Calculated properties

| Compound | Symmetry | Case | Method | Remark | Result |
|---|---|---|---|---|---|
| rhombohedral Au1 Cr1 S2 | No. 166 | - | r2SCAN meta-GGA | - | ρ_calc 6.74 g/cm^3; formation energy ΔEcp relative to the most competing phases -62 meV/atom; cohesive energy per atom 3.96 eV per atom |
| orthorhombic Ga3 La1 Sr1 | No. 63 | spin-orbit: if heavy | isotropic Eliashberg theory in r²SCAN | - | superconducting transition temperature from isotropic Eliashberg theory 2.0 K |
| tetragonal Na1 Nd5 Se8 | No. 82 | - | r²SCAN with independent particles and HSE06's gap, where absorption reaches 1 per μm | - | optical absorption edge taken at α = 1 μm⁻¹ 2.57 eV |
| β-potassium silyl | - | - | derived from the Bethe-Salpeter equation (on r²SCAN's bands, from G0W0's gap), with any spin-orbit correction | - | E_opt (lowest bright exciton, with any SOC correction) 3.65 eV |
| hexagonal Mo1 Ru3 | No. 194 | - | r2SCAN meta-GGA | - | RMS Fermi velocity vF,rms 4.14 10⁵ m/s; ωp,a 4.99 eV; plasma frequency ωp along b 4.99 eV; plasma frequency ωp along c 6.81 eV |
| rhombohedral ordered Zr0.2Ti0.8C | No. 166 | no spin | r2SCAN meta-GGA | - | computed VBM–CBM gap 0.0 eV |
| tetragonal In5 Zr4 | No. 139 | - | isotropic Eliashberg theory in r²SCAN | - | superconducting transition temperature from isotropic Eliashberg theory 6.2 K |
| monoclinic chromium(II) orthophosphate | No. 14 | - | r²SCAN+U | without scattering by spins | BTE-calculated LTC along the a axis at 300 K using r2SCAN+U 5.36 W m⁻¹ K⁻¹; b-axis lattice thermal conductivity κl at T = 300 K from Boltzmann transport theory at the r²SCAN+U level 5.35 W m⁻¹ K⁻¹; lattice thermal conductivity along the c axis at 300 K (BTE, r2SCAN+U) 6.52 W m⁻¹ K⁻¹; largest eigenvalue of κ_lat (r2SCAN+U, phonon BTE, T = 300 K) 7.40 W m⁻¹ K⁻¹; average lattice thermal conductivity of the isotopically pure crystal at 300 K (BTE, r2SCAN+U) 6.06 W m⁻¹ K⁻¹ |
| Sr4Nb3O10 | Pbca | wavelength: 633, thickness: 10 | r2SCAN meta-GGA | - | polarization-dependent reflectance difference (633 nm) 25 points; average 400–700 nm optical absorption per particle volume for a small spherical nanoparticle in water 5.6 μm² per μm³; average 700–1350 nm optical absorption per particle volume for a small spherical nanoparticle in water 49.2 μm² per μm³; mean interband contribution to Im ε between 800 and 2500 nm 9.6 |
| monoclinic As1 Cd1 P1 Sn1 | No. 9 | (221) slab | r2SCAN meta-GGA | - | E_surf 0.7 J/m2 |
| TmCoSi2 | Cmcm | - | r²SCAN, for the best-conducting or the mean polarisation | above a zero of ε1 at 2.14 eV that is too damped to count | lowest plasmon excitation energy (polarization-averaged or polarized along the best-conducting direction) 17.76 eV |
| monoclinic Hf1 O1 Zr3 | No. 12 | - | r2SCAN meta-GGA | - | net spin moment 0.0 Bohr magnetons per atom |
| spinel cadmium indium oxide | No. 227 | temperature: 300 | Boltzmann equation in r²SCAN | - | κl,avg at T = 300 K (r²SCAN) 16.56 W m⁻¹ K⁻¹; worst-direction phonon thermal conductivity kph at 300 K (Boltzmann transport, r2SCAN) 16.56 W m⁻¹ K⁻¹; κL,max/κL,min at 300 K (r2SCAN, BTE) 1.00; mean relative phonon linewidth at 300 K (BTE, r2SCAN) 1.42 %; wave-like tunneling fraction of the lattice thermal conductivity at 300 K from the Boltzmann transport equation with r2SCAN 3.22 % |
| hexagonal In2 P2 Sr1 | No. 194 | - | HSE06 hybrid DFT | - | computed VBM–CBM gap 1.0 eV |
| Mn3CoSi4 | R3 | - | r2SCAN meta-GGA | - | modulus of rigidity (G) 107 GPa; Young's modulus 269 GPa |
| cubic K3 Sb1 Se3 | No. 198 | - | r²SCAN+rVV10 | - | r2SCAN-BTE phonon thermal conductivity at 300 K, maximised over all directions 0.42 W m⁻¹ K⁻¹ |
| pyrite-type GeN2 | No. 205 | (320) slab | r2SCAN meta-GGA | may be polar | E_surf 2.6 J/m2 |
| tetragonal Ag4 Mg1 Sc3 | No. 123 | gap: HSE06, wavelength: 193, period: 100, width: 30, height: 150 | r²SCAN, with independent particles | - | Re(ñ) of the film at 193 nm 1.48; film extinction coefficient at 193 nm 2.09 |
| tetragonal Cd6 In1 | No. 123 | (102) slab | r2SCAN meta-GGA | - | work function φ 3.9 eV |
| trigonal Bi4 Ga2 S9 | No. 165 | (01-12) slab | r²SCAN+rVV10 | - | E_surf 0.3 J/m2 |
| Ba2CuSn3 | Fmmm | (111) surface | r2SCAN meta-GGA | - | work function φ 3.1 eV |
| orthorhombic Al1 Fe2 Nd1 | No. 51 | - | r2SCAN meta-GGA | - | modulus of rigidity (G) 47 GPa; Young's modulus 117 GPa |
| hexagonal H3 Nb4 S6 Se2 | No. 194 | (0001) slab | DFT-LDA | - | E_surf 0.1 J/m2 |
| tetragonal vanadium monotelluride | No. 129 | (001) slab | r²SCAN+rVV10 | - | ionization energy 5.0 eV |
| Hf2Si | I4/mcm | - | derived from Eliashberg theory (on r²SCAN's linear response, with PBEsol's spin-orbit correction) | - | Jd (clean limit) 0.00 MA/cm² |
| L12 Mn3Sb | No. 221 | - | r2SCAN meta-GGA | - | E_f -0.1 eV per atom |
| In3Se2S2 | C2/m | start: r²SCAN | G0W0@r²SCAN | - | inelastic lifetime τ of 2 eV electrons in the G0W0 approximation 4.7 fs; electron IMFP at 2 eV (G0W0) 2.0 nm; G0W0 quasiparticle lifetime of holes 2 eV below the Fermi level 14.5 fs; hole IMFP at 2 eV (G0W0) 4.6 nm; electron IMFP at 5 eV (G0W0) 1.3 nm |
| cubic In5 Li1 S8 | No. 216 | (100) slab | r2SCAN meta-GGA | - | E_surf 0.4 J/m2 |
| orthorhombic Te2 Tm5 Zn2 | No. 64 | - | r²SCAN+rVV10 | - | ρ_calc 9.07 g/cm^3; formation energy ΔEcp relative to the most competing phases 2 meV/atom; total density of states (TDOS) at EF 0.63 per eV per atom |
| orthorhombic Cd2 O3 Zn1 | No. 44 | - | r2SCAN meta-GGA | - | E_f -1.3 eV per atom |
| chalcopyrite lithium aluminum ditelluride | - | (211) slab | r2SCAN meta-GGA | - | E_surf 0.5 J/m2 |
| orthorhombic SiP2 | Pbam | - | r²SCAN+rVV10 | - | E_f -0.1 eV per atom |